Computed values

When the Σ5 (430)/(100)[001] asymmetric tilt grain boundary in rock-salt MgO is calculated with r²SCAN, the minimum Mg-Mg distance is 2.86 Å, the shortest magnesium-oxygen distance is 1.94 Å and the minimum O-O distance is 2.86 Å.